Simulation summary

crystal & space group & system & functional & result \\
\hline
Co1 Mn1 Te2 & P$\bar{4}$m2, no. 115 & - & r2SCAN+rVV10 & site magnetic moment (max.) 3.87 Bohr magnetons; magnetisation μ$_{0M}$ 0.00 T; energy change from FM to the most stable non-FM ordering -136 meV per magnetic atom \\
As2 Bi1 Mg3 P1 & Pnma, no. 62 & - & r2SCAN+rVV10 & volume 24.9 Å³/atom \\
Hf2 Mg2 N5 V1 & C2/m, no. 12 & double counting: fixed, bands: pbesol, kelvin: 600 & PBEsol+DMFT at 600 K with a fixed double counting, paramagnetic & DMFT spectral gap in the paramagnetic state 0.0 eV; largest long-lived local moment of the paramagnet along a single axis from dynamical mean-field theory 1.28 Bohr magnetons; maximum DMFT instantaneous local moment √⟨m_z²⟩ 2.04 Bohr magnetons \\
alpha-Mg$_3$Bi$_2$ & - & - & r2SCAN+rVV10 & volume 27.6 Å³/atom \\
Cu1 F7 Hg1 & C2/c, no. 15 & - & r2SCAN & net magnetic moment μ 0.00 μB/atom \\
AgZnAlO3 & R3m & - & r2SCAN & net magnetic moment μ 0.00 μB/atom \\
SrCa4Si2 & Pmc21 & - & r2SCAN & density 2.30 g cm⁻³; formation energy with respect to competing phases 36 meV/atom; cohesion energy 3.21 eV/atom; DOS at E$_F$ 0.10 per eV per atom \\
Al1 Fe2 O6 V1 & R3, no. 146 & - & HSE06 & site magnetic moment (max.) 3.97 Bohr magnetons; magnetisation μ$_{0M}$ 0.96 T; energy change from FM to the most stable non-FM ordering -106 meV per magnetic atom \\
Sr2Cu2IrO5 & C2/m & - & r2SCAN & volume 12.9 Å³/atom \\
CoSnO3 & R3c & - & r2SCAN+U & E$_{form}$ -1.66 eV/atom \\
Ni3TeO6 & R3 & - & r2SCAN+U & spin-spiral energy gain over the lowest collinear state 0.0 meV per magnetic atom; spin-spiral twist rate q 0 ° per nm; angular deviation δθ from collinearity for the nearest twisted spin pair in the magnetic spiral 0.00 degrees; fractional lowering of the spin-twist energy by competing exchange 0.00 % \\
Ag1 Cd6 O8 Tl1 & Fm$\bar{3}$m, no. 225 & - & r2SCAN & bulk modulus B$_0$ 143 GPa \\
Te2 V3(001) slab & I4/mmm, no. 139 & - & r2SCAN+rVV10 & vacuum work function 4.04 eV \\
alpha-P$_3$N$_5$(100) slab & C2/c, no. 15 & - & r2SCAN & E$_{vac}$ − E$_{VBM}$ 6.93 eV \\
B1 Ga1 Mn1 O5 & P2$_1$/c, no. 14 & - & r2SCAN+U & E$_{form}$ -2.15 eV/atom \\
Cs2OsO5 & Fmm2 & no spin & r2SCAN & volume 24.2 Å³/atom \\
Al2 Mn1 Ni1 & P4/mmm, no. 123 & - & r2SCAN & magnetization μ_0M (r2SCAN) 0.65 T \\
Bi2 S5 Sn1 & P2$_1$/m, no. 11 & - & r2SCAN & volume 25.9 Å³/atom \\
N2 Ti1 V1 & P6$_3$/mmc, no. 194 & - & r2SCAN+DMFT at 600 K & magnetic-ion PDOS normalized to the total DOS at the poorer DMFT gap edge (0 when the gap is absent or determined by a wide band) 0.00 % \\
cubic CaAuBi & - & start: HSE06 & G0W0@HSE06 with spin-orbit coupling & class margin from G₀W₀ quasiparticle energies 1.92 eV; signed inversion gap at the G0W0 level (negative when bands are inverted) -2.46 eV; lasting inversion energy E$_{inv}$ at the G_0W_0 level -1.92 eV \\
As1 Cd2 F1 Se4 & Pnnm, no. 58 & - & r2SCAN+rVV10 & net magnetic moment μ 0.00 μB/atom \\
K1 Mn1 O6 Ru1 Sr1 & F$\bar{4}$3m, no. 216 & - & r2SCAN & net magnetic moment μ 0.01 μB/atom \\
As2 Pd1 Y2 & P6$_3$/mmc, no. 194 & - & r2SCAN & density 6.53 g cm⁻³; formation energy with respect to competing phases 24 meV/atom; cohesion energy 5.10 eV/atom; DOS at E$_F$ 0.25 per eV per atom \\
Ge1 H6 N2 S3 Zn1 & R3, no. 146 & start: r²SCAN & derived from DFT (r2SCAN) & starting DFT (r2SCAN) gap for G0W0 2.84 eV \\